Al8SbAs7 (F-43m), Se on Sb's site, an ordered alloy
functional: HSE06 hybrid DFT
r_min(Se–Al), charge state q = +1: 2.54 Å
selenium displacement from the lattice site in the +1 charge state: 0.01 Å